TaN(100) (cubic, clean, distorted), surface Ta atom (bonded to 5 N, and to 2 C of the adsorbate; 0.7 Å below the adsorbate-free surface's top heavy atom) beside intact adsorbed CoCp2, adsorbed at a surface density of 0.65 × 10¹⁴ per cm² by r²SCAN+rVV10 (remark: the thin slab distorts; the surface is metastable, as it has a lower form; partly dissociated, with a bond stretched by over 18%) => d_min(Ta–N) 2.20 Å, longest Ta–N bond 2.25 Å, minimum Ta–C bond distance to the adsorbed species 2.72 Å, d_max(Ta–C) to the adsorbate 2.74 Å